- orthorhombic InGaAsSb (space group Pmm2): HSE06 (remark: doubtful: it includes the strain energy of another functional's geometry) E_f -0.28 eV atom⁻¹
- monoclinic InLi5O4 (space group C2/m): r2SCAN E_f -1.88 eV atom⁻¹
- MgZn2S3 (space group Immm): MACE-MPA-0 (machine-learned potential) E_f -0.80 eV atom⁻¹
- Ti2HgI3Br (space group Cm): r2SCAN E_f -0.89 eV atom⁻¹
- LaIrSn3 (space group I4mm): N12 E_f -0.67 eV atom⁻¹
- ZrTiRh (space group P4/nmm): PET-OMat-S (machine-learned potential) E_f -0.56 eV atom⁻¹
- SrMgRh2N2 (space group P4/mmm): PBEsol E_f -0.30 eV atom⁻¹
- orthorhombic CuCd2Ti6 (space group Fmmm): WC E_f -0.07 eV atom⁻¹
- Cd4Bi6O13 (space group Amm2): PBEsol E_f -1.15 eV atom⁻¹
- hexagonal MoHfS2Te2 (space group P-6m2): LDA (remark: doubtful: it includes the strain energy of another functional's geometry) E_f -0.87 eV atom⁻¹
- CdZnSnO4 (space group Imma): r2SCAN E_f -1.57 eV atom⁻¹
- tetragonal AuNiTe (space group P4/nmm): LDA (remark: doubtful: it includes the strain energy of another functional's geometry) E_f 0.09 eV atom⁻¹